Calculations on Ir4CuAl5 [P4/mmm] with r2SCAN yield a states at the Fermi level of 0.19 per eV per atom. With r2SCAN, we obtain for MgRuGa<sub>2</sub> [Cmcm, #63] a states at the Fermi level of 0.28 per eV per atom. With r2SCAN, we obtain for Sr<sub>4</sub>CuTi<sub>3</sub>O<sub>12</sub> [Im-3m, #229] a states at the Fermi level of 0.29 per eV per atom. Calculations on ScRu3Al2 [Cmmm] with r2SCAN yield a states at the Fermi level of 0.83 per eV per atom.